DFT results

With r²SCAN+rVV10, we obtain for ScTe$_3$Zr in C2/m a states at Fermi level with spin-orbit coupling of 0.50 per eV per atom. Calculations on FeHfMnNb in P4mm with r²SCAN yield a states at Fermi level with spin-orbit coupling of 0.28 per eV per atom and a cohesive energy with spin-orbit coupling of 5.08 eV/atom. With r²SCAN, we obtain for Hf$_2$Pd$_3$Ti in Cmmm a states at Fermi level with spin-orbit coupling of 0.73 per eV per atom. Calculations on EuGeIr$_2$Si in I4mm with r²SCAN yield a states at Fermi level with spin-orbit coupling of 0.59 per eV per atom. With r²SCAN, we obtain for InTi$_2$W in P4/mmm a states at Fermi level with spin-orbit coupling of 0.62 per eV per atom. With r²SCAN, we obtain for ScPt9Ga2 in P4/mmm a states at Fermi level with spin-orbit coupling of 0.66 per eV per atom. Calculations on GeMg$_8$Pt$_2$ in C2/m with r²SCAN yield a states at Fermi level with spin-orbit coupling of 0.31 per eV per atom. Calculations on Ag$_3$Pd$_3$Pt in R-3 with r²SCAN yield a states at Fermi level with spin-orbit coupling of 0.71 per eV per atom. With r²SCAN, we obtain for YIrP in P213 a states at Fermi level with spin-orbit coupling of 0.21 per eV per atom and a cohesive energy with spin-orbit coupling of 5.96 eV/atom. With r²SCAN+rVV10, we obtain for Sr4SbAs2 in I-42d a states at Fermi level with spin-orbit coupling of 0.74 per eV per atom. Calculations on AlCaGa$_3$Ir in Pmma with r²SCAN yield a states at Fermi level with spin-orbit coupling of 0.21 per eV per atom. With r²SCAN, we obtain for Ti2Sb in P4/nmm a states at Fermi level with spin-orbit coupling of 0.75 per eV per atom.